1. InGaZnO4 (P2/m, no. 10), W(In)–V(In) center, Ga and Zn ordered in rows, charge +1, spin 1/2, on the In site with 6 O at a mean 2.19 Å and the In site with 6 O at a mean 2.19 Å, about C1 symmetry, nucleus: W with 6 O at 1.80 to 2.17 Å, part of the defect, 5.23 Å from the atom with the most spin: hybrid DFT (HSE06) net spin on the atom (in its Voronoi cell) 0.000 electrons
2. reaction Ni(iPr-dad)2(g) + 2 SiH2Cl2(g) → NiSi(s) + SiCl2(g) + 2 CH3CN(g) + 5 C2H2(g) + 2 HCN(g) + 8 H2(g) + 2 HCl(g), iPr-dad: 1,4-diisopropyl-1,4-diazabutadiene: RPBE//rev-vdW-DF2 (remark: this method missed its lab check, putting depositions too far uphill) electronic reaction energy 18.39 eV, reaction free energy with each gas at 1 bar (200 °C) 3.91 eV, reaction free energy with each gas at 1 bar (300 °C) 1.40 eV, reaction free energy with each gas at 1 bar (400 °C) -1.13 eV
3. β-Ga2O3 (C2/m, no. 12), As(O) defect, 3-fold Ga-coordinated O site, mean distance 1.87 Å, total magnetic moment 1 μB for q = +2 and 0 μB for q = +1, metastable configuration for q = +2: DFT (r2SCAN) (remark: one charge is never the lowest (negative U); such values missed their lab check) relaxation energy (charge +2, from the geometry of charge +1) 0.81 eV, Huang Rhys factor (charge +2, from the geometry of charge +1) 23, effective phonon energy (charge +2, along the +2/+1 configuration coordinate) 26 meV, relaxation energy (charge +1, from the geometry of charge +2) 1.04 eV, Huang Rhys factor (charge +1, from the geometry of charge +2) 28, effective phonon energy (charge +1, along the +2/+1 configuration coordinate) 31 meV
4. Ir (Fm-3m, no. 225), stretched along [111] with all other stress components relaxed to a constant 2 GPa hydrostatic tension, stress and strain in excess of their hydrostatic values: DFT (r2SCAN) (remark: past the first instability in r2SCAN) distance between the Ir-Ir neighbours that the load stretches most (at 7.5% tensile strain) 2.850 Å, distance between the Ir-Ir neighbours that the load stretches most (at 10% tensile strain) 2.894 Å, distance between the Ir-Ir neighbours that the load stretches most (at 12.5% tensile strain) 2.939 Å, distance between the Ir-Ir neighbours that the load stretches most (at 15% tensile strain) 2.983 Å, distance between the Ir-Ir neighbours that the load stretches most (at 17.5% tensile strain) 3.028 Å, distance between the Ir-Ir neighbours that the load stretches most (at 20% tensile strain) 3.074 Å
5. amorphous HfO2 on amorphous InGaZnO4, O atom (bonded to 3 Ga at 1.88 to 2.00 Å; 2.9 Å from the defect's centre; 4.8 Å into the amorphous InGaZnO4 from the interface) at an O vacancy (charge 0; 6.5 Å into the amorphous InGaZnO4 from the interface) in a stack: hybrid DFT (HSE06) (remark: one small model of the interface) intrinsic-atomic-orbital (IAO) charge of O (ground state) -0.76 e
6. the reaction HCl* → Cl* + H* on Si-terminated CoSi2(111) precovered with 2.0 Co(Cp) per nm², 1.49 nm² cell: harmonic transition-state theory on RPBE//rev-vdW-DF2 (remark: the barrier may be too low, as DFT didn't follow the whole path; any barrier to entering the layer is left out) log10 of the reaction probability per collision from the gas (300 °C, if the layer doesn't block it) -1.2
7. beta-Si3N4 (P63/m), As on N's site, 6h N site, neutral, As relaxed off the site, 1e20 defects/cm³, averaged over directions: HSE06 (partly with r2SCAN force constants) + T-matrix and Boltzmann transport (remark: the same calculation in r2SCAN missed its lab check; may not be converged in the phonon mesh; this method makes the pure crystal's conductivity far too high; a defect's relative effect may be much too large) reduction of the lattice thermal conductivity at 300 K 64 %
8. α-GeTe (R3m, no. 160), Be(Ge) defect, dopant-favourable growth limit, (Δμ_Be, Δμ_Ge) = (-0.84, 0) eV with respect to the elements: r2SCAN+rVV10 with HSE06 band edges (remark: the defect may not keep this charge in a larger cell; not checked against measurements) formation energy with Fermi level at valence band top (charge -1) 1.87 eV
9. amorphous Al2O3 surface bearing 7.2 OH groups per nm², reaction O-H* + GaMe3 → O-GaMe2* + CH4 (GaMe3 = trimethylgallium) at a full inhibitor layer of aniline (bound by aniline + OH* → C6H6N* + H2O; 4.5 per nm²), less one molecule per cell,, lateral cell area: 1.11 nm²: ωB97M-V//r2SCAN+rVV10 (remark: not checked against measurements; one patch of a glass that a learned potential made; the slab has a lower form) reaction energy (from the separated reactants to the adsorbed products) -1.26 eV, reaction energy (from the separated reactants to the separated products) -1.06 eV
10. the gas-phase reaction MoOCl4 + Si(OH)2(OSiH3)2 → Mo(OSi(OH)(OSiH3)2)(OH)Cl4, second reactant: a molecular model of a geminal silanol; surface modeled: silica: ωB97X-D3(BJ) Hirshfeld charge on the Mo in the first reactant 0.82 e, H-O distance (reacting bond in the second reactant) 0.96 Å, H-O Mayer bond order (reacting bond in the second reactant) 0.93
11. water-induced Y–O bond scission in aqueous YCl2(H2O)-OY(OH)2(H2O) (a molecular model of Y2O3), pure-water hydrolysis, 3 explicit water molecules added: ωB97M-V/C-PCM//B3LYP-D4 (remark: this method missed its lab check; the change with temperature is unreliable; the metal has fewer neighbors than in many solids, so may react far more easily than its film; the metal may hold too few waters; ωB97M-V's barriers on metals are below measured ones; forms with a further bridge, which can be much lower, were left out) log10 of the Eyring rate per bond in s⁻¹ (80 °C, in pure water) 7.5, log10 of the Eyring rate per bond in s⁻¹ (160 °C, in pure water) 8.7
12. a parallel bilayer of CdI2-type PbCl2 on InSe in AbbA AbC stacking, sites lettered from the bottom, anions in capitals, strained to a common lattice: HSE06-D3(BJ) on r2SCAN+rVV10 geometries (remark: not checked against measurements) electrostatic potential step (vacuum above minus below) 27.5 mV
13. free-standing (101) slab of tetragonal (P42/nmc) HfO2 with 6 cation layers, 3.6 × 3.6 × 5.2 Å cell setting, bare surfaces, 2 Hf replaced by Sc in the topmost cation layer and 1 O removed from the slab per 45 Å² cell: LDA on r2SCAN+rVV10 geometries (remark: the same calculation in r2SCAN+rVV10 missed its lab check; includes the doped film's leaving its phase; includes the doped film's leaving its phase with the dopants in the middle) segregation energy from the film's middle (negative if favorable) -0.336 eV per Sc
14. one Pt adatom on free-standing monolayer 1H-MoS2 with a pore made by emptying the three S columns around one ring: HSE06+rVV10 on r2SCAN+rVV10 geometries (remark: the same calculation in r2SCAN+rVV10 missed its lab check) binding energy (at its deepest site, against the free atom, positive if bound) 6.04 eV, energy relative to the free atom (at the transition state for passing through) -5.22 eV, energy relative to an adatom on the pristine sheet (at its deepest site) -3.15 eV, energy relative to an adatom on the pristine sheet (at the transition state for passing through) -2.34 eV
15. surface reaction MoO(CH3)Cl2(ads) + H(ads) → MoOCl2(ads) + CH4(ads) on Mo(110): r2SCAN+rVV10//rev-vdW-DF2 (remark: this method puts whole depositions too far uphill; a bond is so stretched that an adsorbate may be little more than its pieces) reaction energy (each species adsorbed separately) 0.50 eV
16. In (I4/mmm, no. 139), body-centred tetragonal structure, in tension along [001], other stresses relaxed: DFT (r2SCAN) (remark: not checked against measurements; in r2SCAN the structure is unstable, or nearly so, even before it's strained; earlier instabilities weren't tested) engineering tensile strain at the peak stress 40 %
17. gas-phase dissociative ionization e⁻ + MoCpH → MoH + Cp⁺ + 2 e⁻: ωB97M-V//ωB97X-D3(BJ) (remark: not checked against measurements; a ground state's spin is unsure) thermochemical threshold energy at 0 K 11.45 eV
18. one Zn atom on free-standing graphene with a four-atom hole (one C and its three neighbours): HSE06+rVV10 on r2SCAN+rVV10 geometries (remark: the same calculation in r2SCAN+rVV10 missed its lab check; a lower path may be missing) energy relative to the free atom (at the transition state for passing through) 0.68 eV, energy relative to an adatom on the pristine sheet (at the transition state for passing through) 0.83 eV
19. isolated N⁰–Co⁰ atom pair, lowest-lying state found, central collision (b = 0), energy in the centre-of-mass frame: scalar-relativistic Hartree-Fock (remark: not checked against measurements) distance of closest approach (at 10 eV) 1.191 Å, distance of closest approach (at 30 eV) 0.939 Å, distance of closest approach (at 100 eV) 0.709 Å, distance of closest approach (at 300 eV) 0.538 Å, distance of closest approach (at 1000 eV) 0.3603 Å, distance of closest approach (at 3000 eV) 0.2236 Å
20. gas-phase dissociative ionization e⁻ + ZnH(OMe) → Zn(OMe) + H⁺ + 2 e⁻: ωB97M-V//ωB97X-D3(BJ) (remark: not checked against measurements) thermochemical threshold energy at 0 K 16.93 eV
21. P21/c ZrO2 with 12.5% of the cations replaced by La, charge-balanced by O vacancies at 3.12% site concentration, relaxed lattice parameters and positions (zero stress), one Zr28La4O62 SQS, no configurational averaging: DFT (LDA) (remark: not checked against measurements) shortest edge of the pseudocubic cell 5.166 Å, middle edge of the pseudocubic cell 5.222 Å, longest edge of the pseudocubic cell 5.294 Å
22. a-In-Zn-O (cation ratio In:Zn = 1:1), In atom (neighbours O at 2.12, 2.12, 2.21 and 2.24 Å; nearest metal In at 3.13 Å; 2.05 Å from the defect) at an O vacancy (charge +1; the missing O was bonded to 3 In; nearest metals In at 1.9 Å, In at 2.1 Å, In at 2.7 Å, Zn at 3.0 Å and Zn at 3.3 Å): LAK on r2SCAN geometries (remark: a learned potential made the glass; this form is never the stable one in HSE06) net s spin on the atom (in its PAW sphere) 0.045 electrons, net p spin on the atom (in its PAW sphere) 0.058 electrons, net d spin on the atom (in its PAW sphere) 0.008 electrons
23. wurtzite InN, Mg(In) defect, 1×10²⁰ cm⁻³ of defects in the -1 charge state, neglecting phonon-carrier scattering: PBEsol (partly with r2SCAN force constants) + T-matrix and Boltzmann transport (remark: the same calculation in r2SCAN missed its lab check on dopants that give free carriers; the defect's scattering is probably a little low; the host's gap nearly or wholly closes in this functional) mean phonon-defect scattering rate (0.5 THz) 0.016 ns⁻¹, mean phonon-defect scattering rate (1 THz) 0.24 ns⁻¹, mean phonon-defect scattering rate (1.5 THz) 1.2 ns⁻¹, mean phonon-defect scattering rate (2 THz) 3.6 ns⁻¹, mean phonon-defect scattering rate (3 THz) 30 ns⁻¹, mean phonon-defect scattering rate (4 THz) 58 ns⁻¹
24. Ru2Si (Pnma, no. 62), substitutional Ru on the Si sublattice paired with a single Si vacancy: RPBE (remark: the same calculation in r2SCAN missed its lab check on diffusion in compounds; its lowest form is Ru vacancy plus 2 × Ru on Si's site; a lower path may exist) migration barrier (along a) 3.49 eV, activation energy of diffusion, formation plus migration (along a, stoichiometric crystal at 300 °C) 6.45 eV, migration barrier counted from the lowest metastable state on its path (along a) 3.23 eV, saddle-point energy relative to the unreconstructed defect (along a) 2.95 eV, migration barrier (along b) 3.42 eV, activation energy of diffusion, formation plus migration (along b, stoichiometric crystal at 300 °C) 6.38 eV
25. Hf(HN(CH3)2)(NH2)Cp adsorbed on Hf/N-terminated HfN(100): RPBE//rev-vdW-DF2 (remark: the same calculation in rev-vdW-DF2 missed its lab check; the program warned about an electronic state) formation energy (against Hf(s), CH4(g), NH3(g) and H2(g)) 7.43 eV
26. monoclinic (P21/c) ZrO2 with Y on 3.12% of the cation sites and Ta on 3.12% of the cation sites, stress-free, one quasi-random Zr30YTaO64 cell: r2SCAN+rVV10 monoclinic angle 99.1 degrees, volume per cation site 35.06 Å³
27. aqueous cleavage of the Si-O bond of Si(OH)-O at a bridgehead of the cage Si(OSiH2O)3SiH (a cluster model of SiO2) by HF with H3O⁺, reactants plus 3 explicit H2O, preformed etchant complex conc. 1 M, associative mechanism: ωB97M-V/SMD//B3LYP-D4 (remark: this method missed its lab check) gas-phase electronic part of the Gibbs energy barrier at 25 °C 2.9 kJ/mol, continuum solvation part of the Gibbs energy barrier at 25 °C -14.3 kJ/mol, zero-point part of the Gibbs energy barrier at 25 °C 17.3 kJ/mol, thermal enthalpy part of the Gibbs energy barrier at 25 °C -3.4 kJ/mol, entropic (-TΔS) part of the Gibbs energy barrier at 25 °C 67.4 kJ/mol
28. non-crystalline In–Ga–Zn oxide with [In]:[Ga]:[Zn] = 1:2:1, O atom (bonded to 2 Ga and 1 Zn; 2.57 Å from the defect) at interstitial H (charge +1; as a hydroxyl; nearest metals Zn at 2.4 Å, In at 2.6 Å, In at 2.6 Å, Ga at 2.9 Å and Ga at 3.0 Å): DFT (r2SCAN) (remark: not checked against measurements; a learned potential made the glass; without the cell's charged background, about 0.2 eV higher per unit of positive charge; with the core hole its sign may differ) initial-state O 1s binding-energy shift (relative to its element's mean in the defect-free film) 0.07 eV, initial-state O 1s binding-energy shift (relative to the same atom without the defect) -0.01 eV
29. non-crystalline In–Ga–Zn oxide with [In]:[Ga]:[Zn] = 4:1:1, H atom (neighbours In at 1.80 Å (which has 4 O), In at 2.36 Å (5 O); nearest O at 2.52 and 2.80 Å) at an O vacancy holding one H (charge +1; as H on metal; the missing O was bonded to 2 In, 1 Ga and 1 Zn; nearest metals In at 2.1 Å, Ga at 2.1 Å, In at 2.2 Å, Zn at 2.4 Å and Zn at 3.4 Å): DFT (r2SCAN) (remark: such values missed their lab check, which had only other elements; a learned potential made the glass) quadrupole coupling C_Q of ²H 0.049 MHz, field-gradient asymmetry η 0.11
30. trisilylamine adsorbed on bare RuAl(110), coverage 1.00 per nm², reacted: split into Si3NH4 (on Al and Ru) and 5 × H (on Ru), 5 Si-H bonds opened: rev-vdW-DF2 shortest bond from adsorbate Si to surface Ru 2.36 Å
31. β-ZrF4 (-111) surface, reaction Zr* + 4 F* + 3 Hacac(g) → Zr vacancy + ZrF(acac)3(g) + 3 HF(g) at a top Zr atom (originally bonded to 6 F), lateral cell area of 1.80 nm²: ωB97M-V//r2SCAN+rVV10 (remark: r2SCAN+rVV10 missed its lab check on which materials etch) overall reaction energy per atom removed 2.33 eV
32. reaction BBr3(CO)(g) + e⁻ → BBr2(CO)⁻(g) + Br(g): B2GP-PLYP-D3(BJ)//ωB97X-D3(BJ) (remark: not checked against measurements) thermochemical threshold energy at 0 K 1.00 eV